RPBE//r2SCAN+rVV10 gives the etch step (*O)3Si(OH) + HF(g) + NH3(g) → (*O)3SiF + H2O(g) + NH3(g) (HF replacing OH, with NH3 as the proton's relay) on amorphous SiO₂ terminated with free OH groups at 1.4 per nm² (four-coordinate Si site, Si-O = 1.62/1.64/1.64/1.66 Å in the initial state, 1.62 Å bond dissociates, 1.45 nm² periodic cell) (remark: not checked against measurements; one patch of a glass that a learned potential made; one site of one small amorphous model; the surface is metastable, as it has a lower form) a pre-reaction coadsorption energy of the two molecules (negative values indicate binding) of -1.15 eV.
RPBE//r2SCAN+rVV10 gives the etch step (*N)2(*NH)Si(SH) + HF(g) + H2O(g) → (*N)2SiF(SH) + *NH2 + H2O(g) (HF breaking the Si-N back bond (to *NH), with H2O as the proton's relay) on β-Si₃N₄(0001) surface with 6.0 NH₂ groups and 6.0 NH groups per nm² (1.50 nm² surface cell) (remark: not checked against measurements; a proton is already shared or passed in the adsorbed state) a pre-reaction coadsorption energy of the two molecules (negative values indicate binding) of -0.70 eV.
HSE06-D3(BJ)//r2SCAN+rVV10 gives the etch step (*Ge)2(*GeH)Ge(OH) + HF(g) + H2O(g) → (*Ge)2GeF(OH) + *GeH2 + H2O(g) (HF breaking the Ge-Ge dimer bond, with H2O as the proton's relay) on (OH + H)/Ge(100)-(2×1) (one pair on each dimer, every OH on the same side of the row) (at the Ge initially bonded to O at 1.80 Å and to Ge at 2.44, 2.45 and 2.51 Å, breaking its 2.51 Å bond, 1.28 nm² cell) (remark: not checked against measurements) a pre-reaction coadsorption energy of the two molecules (negative values indicate binding) of -1.48 eV, a reaction energy ΔE_r (free reactants → free products) of -0.42 eV, a ΔE (separated reactants → adsorbed products) of -0.97 eV and a desorption energy of the gas-phase product of 0.55 eV.